Simulation summary

Within r2SCAN+U, GaVO4 in P-1 is found to have an electronic contribution to the dielectric constant of 3.89, a wavenumber of the softest optical phonon of 76 cm-1, a maximum phonon frequency ω_max at Γ (with NAC) of 1062 cm-1, a maximum refractive index n over all polarization directions of 1.99 and a largest principal Born effective charge of V of 4.19 e. MnTiO4 in Cmmm was studied in PBEsol+U, on the structure from r2SCAN+U, where its electronic contribution to the dielectric constant equals 9.44. Within HSE06, on the structure from r2SCAN+U, NiTa2O6 in Pbcn is found to have an electronic contribution to the dielectric constant of 4.53. Within HSE06, on the structure from r2SCAN+U, Mn2TiO6 in C2/m is found to have an electronic contribution to the dielectric constant of 6.74. Ti3SnO8 in Immm was studied in B3LYP, where its electronic contribution to the dielectric constant equals 5.58, its lowest optical phonon frequency at Γ equals -111 cm-1 and its maximum phonon frequency ω_max at Γ (with NAC) equals 794 cm-1. V2Mo2O11 in C2/m was studied in r2SCAN+U, where its electronic contribution to the dielectric constant equals 5.70, its wavenumber of the softest optical phonon equals -157 cm-1, its maximum phonon frequency ω_max at Γ (with NAC) equals 1076 cm-1, its maximum refractive index n over all polarization directions equals 2.59 and its largest principal Born effective charge of Mo equals 11.51 e. Within DFT (r2SCAN), LiCuAl7O14H5 in R3m is found to have an electronic contribution to the dielectric constant of 3.28, a lowest optical phonon frequency at Γ of -109 cm-1 and a maximum phonon frequency ω_max at Γ (with NAC) of 1984 cm-1. Within DFT (r2SCAN), Ba3Hf2O7 in I4/mmm is found to have an electronic contribution to the dielectric constant of 4.16, a lowest optical phonon frequency at Γ of 64 cm-1, a maximum phonon frequency ω_max at Γ (with NAC) of 685 cm-1, a mean infrared-active phonon frequency of 150 cm-1 and a minimum principal static dielectric constant εs,min of 21.6. Within DFT (r2SCAN), LiCaCuGeS4 in Pc is found to have an electronic contribution to the dielectric constant of 5.37, a lowest optical phonon frequency at Γ of 58 cm-1 and a maximum phonon frequency ω_max at Γ (with NAC) of 437 cm-1. SrWON2 in Pna21 was studied in r2SCANh, where its electronic contribution to the dielectric constant equals 7.14, its lowest optical phonon frequency at Γ equals 84 cm-1 and its maximum phonon frequency ω_max at Γ (with NAC) equals 1085 cm-1. SrSi2O5 in Pnma was studied in DFT (r2SCAN), where its electronic contribution to the dielectric constant equals 2.61. LiHoMgWN4 in Pna2_1 was studied in DFT (r2SCAN), where its electronic contribution to the dielectric constant equals 5.19, its lowest optical phonon frequency at Γ equals 48 cm-1, its maximum phonon frequency ω_max at Γ (with NAC) equals 904 cm-1 and its mean infrared-active phonon frequency equals 295 cm-1.